According to DFT-PBEsol, yttrium scandium germanide (YSc3Ge4) (Cm, monoclinic) has an energy of formation of -0.90 eV/atom.